DFT results

NbP in I41md, #109, free-standing (112) nanofilm (thickness 1.09 nm), 10 atomic layers thick, inequivalent surfaces, Nb-terminated top covered by an ordered oxygen overlayer at 3.4 atoms nm⁻² / r2SCAN / z(O) − z(highest film atom) 1.24 Å / d_min(O_ads–Nb) 1.95 Å